Computed values

Compound; Symmetry; Case; Theory; Remark; Result
hexagonal NaBrF2; P63/mmc; tellurium atom occupying a bromine lattice site, 1/8 substitution; HLE17; -; maximum atom-resolved spin moment 0.507 μB
rhombohedral HgZn3S3Se; R3m; (11-20) slab, d_slab = 9.8 Å; Stillinger-Weber (force field); -; surface energy 0.95 J m⁻²
Co; -; film with its surfaces parallel to the (0001) planes, t ≈ 15 Å, outermost Co atoms replaced with Cu; r2SCAN; doubtful; spin polarization near EF -59.16 %
tetragonal intermetallic CrCuAl; P4/nmm; (1 0 0) slab, d_slab = 8.8 Å; HSE12s; doubtful: it includes the strain energy of another functional's geometry; surface energy 2.30 J m⁻²